First-principles data

Formula & System & Theory & Remark & Result \\
\hline
aqueous-phase acidic hydrolysis of the silicon–nitrogen bond by H3O⁺ in silicon nitride modeled as the SiF3-NHSiH3 cluster & associative attack at 1 molar etchant, with 4 more water molecules included explicitly & ωB97M-V/SMD//B3LYP-D4 & this method missed its lab check; the change with temperature is unreliable; probably too high, as the hydronium must stay beside the bond; ωB97M-V's Si-N barriers are far below those from measured etch rates & activation free energy at 80 °C (largest rise from the reactants or any earlier minimum) 49.1 kJ/mol; lg(k/s⁻¹) per bond from Eyring theory at 80 °C and c(etchant) = 1 mol/L 5.6; activation free energy at 160 °C (largest rise from the reactants or any earlier minimum) 65.9 kJ/mol; lg(k/s⁻¹) per bond from Eyring theory at 160 °C and c(etchant) = 1 mol/L 5.0 \\
the aqueous cleavage of the Si-C bond of Si(OH)2F-CH2SiH3 (a cluster model of SiC or SiCO) by H3PO4 & 3 further explicit waters, etchant at 1 mol/L, associative path & ωB97M-V/SMD//B3LYP-D4 & this method missed its lab check; the change with temperature is unreliable & activation free energy at 80 °C (largest rise from the reactants or any earlier minimum) 177.7 kJ/mol; lg(k/s⁻¹) per bond from Eyring theory at 80 °C and c(etchant) = 1 mol/L -13.4; activation free energy at 160 °C (largest rise from the reactants or any earlier minimum) 196.2 kJ/mol; lg(k/s⁻¹) per bond from Eyring theory at 160 °C and c(etchant) = 1 mol/L -10.7 \\
AlF2(H2O)–NHAl(OH)2(H2O) + H2O (aqueous Al–N cleavage, AlN cluster model) & hydrolytic cleavage in neat water with 3 additional explicit waters & ωB97M-V/SMD//B3LYP-D4 & this method missed its lab check; the change with temperature is unreliable; the metal has fewer neighbors than in many solids, so may react far more easily than its film; the metal may hold too few waters; ωB97M-V's barriers on metals are below measured ones; forms with a further bridge, which can be much lower, were left out & activation free energy at 80 °C (largest rise from the reactants or any earlier minimum) 62.0 kJ/mol; log10 of the pseudo-first-order Eyring rate constant per bond in s⁻¹ at 80 °C in pure water 3.7; activation free energy at 160 °C (largest rise from the reactants or any earlier minimum) 64.2 kJ/mol; log10 of the pseudo-first-order Eyring rate constant per bond in s⁻¹ at 160 °C in pure water 5.2 \\
aqueous oxidation of the Ge-Si bond of Ge(OH)2-Si on an edge of a ten-atom cage cut from silicon and capped with H, as on a (100) face, with Si elsewhere (a cluster model of SiGe) by HO2⁻ & extra explicit H2O: 3, etchant: 1 mol/L, reaction type: multistep oxidation & ωB97M-V/SMD//B3LYP-D4 & this method missed its lab check; the change with temperature is unreliable; ωB97M-V's barriers for Ge and SiGe are far above those from measured etch rates & activation free energy at 80 °C (largest rise from the reactants or any earlier minimum) 35.7 kJ/mol; lg(k/s⁻¹) per bond from Eyring theory at 80 °C and c(etchant) = 1 mol/L 7.6 \\